Calculated properties

[r2SCAN+rVV10] isolated slab with 3 metal-atom layers built from bulk P42/nmc Hf0.5Zr0.5O2 in the (001) orientation, hkl relative to a 3.6 Å × 3.6 Å × 5.2 Å cell, alternating Hf and Zr cation planes, unpassivated (remark: not checked against measurements): CN_eff (cation layer 1 from the surface, two-face average) = 4.5, CN_eff (cation layer 2 from the surface, two-face average) = 5.1
[r2SCAN+rVV10] a free-standing (100) film of 7 cation layers cut from polar orthorhombic (Pca21) ZrO2, polar axis c, bare (remark: not checked against measurements): CN_eff (cation layer 1 from the surface, two-face average) = 4.8, CN_eff (cation layer 2 from the surface, two-face average) = 6.1, CN_eff (cation layer 3 from the surface, two-face average) = 6.5, CN_eff (cation layer 4 from the surface, two-face average) = 6.6
[r2SCAN+rVV10] polar o-phase (Pca21) HfO2 (100) film with 6 layers of metal ions and vacuum on both sides, unpassivated film, in-plane lattice biaxially strained by +1.5%, c is the polar axis (remark: not checked against measurements; it may have no barrier to the lower form; only metastable): CN_eff (cation layer 1 from the surface, two-face average) = 4.9, CN_eff (cation layer 2 from the surface, two-face average) = 6.1, CN_eff (cation layer 3 from the surface, two-face average) = 6.5